{"formula": "OH-terminated α-cristobalite SiO2(101) with 4.9 single Si-OH groups per nm²", "case": "band of the bend of OH bonded to Si (the lower in wavenumber of 2 such; 2 modes per cell) at the reacting site before the step Ta-O-H* + HfCl4 → Ta-O-HfCl3* + HCl (earlier: TaCl5 binds at O-H and loses Cl as HCl, then H2O replaces the grafted group's Cl with OH, releasing HCl (four times)), 1.6 nm² cell", "xc": "rev-vdW-DF2", "remark": "not checked against measurements", "infrared intensity (per cell, field normal to the surface) [km/mol]": 25}